First-principles data

1. CO₂ (P4₂/mnm): HSE06+D3 energy relative to the Pa-3 phase 6.83 meV per atom
2. TiInF6 (R-3): DFT (PBEsol) net spin moment 0.12 μ_B/atom
3. SrIn (R-3m), initial structure: CuPt type: RPA@r2SCAN formation energy per atom -0.22 eV per atom
4. SnSi₂O₆ (C222), pressure: 5 GPa: r2SCAN0 calculated energy band gap 6.41 eV